Ga$_2$SiTe (I$\bar{4}$2d) | r2SCAN-L | volume 25.8 Å³/atom
In$_2$LuAlS$_6$ (R3) | LDA | volume 20.5 Å³/atom